Simulation summary

| Formula | Space group | System | Method | Theoretical electronic band gap [eV] |
|---|---|---|---|---|
| molybdenum thallium oxide MoTlO$_4$ | No. 65 | - | PBEsol+DMFT | 0.35 |
| cobalt germanide Co$_3$Ge$_2$ | No. 166 | - | PBEsol+DMFT | 0.00 |
| Mo3S2Se4 | Cm | +1.5% biaxial strain in the (001) plane | HSE06+D3(BJ) | 1.41 |
| lanthanum yttrium oxide LaY$_2$O$_4$ | No. 63 | ε$_{biax}$ = +1.5% in the (001) plane, all other strains zero | HISS | 0.00 |
| C12H18As2O5 | P1 | at 1.5 GPa | HSE06+D3(BJ) | 1.45 |
| C$_4$H$_6$N$_2$Te$_2$Ge | No. 59 | - | r²SCAN+D3(BJ) | 2.92 |
| intermetallic Cu$_4$Pd$_3$Sn$_3$ | No. 156 | - | DFT (r2SCAN) | 0.00 |
| silver rubidium tin oxide AgRbSn$_2$O$_3$ | No. 166 | - | DD-PBE0 | 1.34 |
| MgCdS2 | Pmc21 | - | DFT (r2SCAN) | 2.73 |
| Ir2Pt | P-3m1 | - | DFT (r2SCAN) | 0.00 |
| 1T-VTe2 | P-3m1 | -3% biaxial strain in the (0001) plane | MS0 | 0.00 |
| Hf$_4$BP$_3$ | No. 221 | - | HSE12s | 0.00 |